Computed values

Cl on C's site in 3C-SiC in F-43m (charge +1) was studied in r²SCAN + T-matrix (remark: not checked against measurements; the defect's scattering is probably a little low; a charged defect's resonance can depend on the cell's size), where its lowest resonant phonon-scattering frequency (sharp or broad, from the scattering phase shifts) equals 5.6 THz.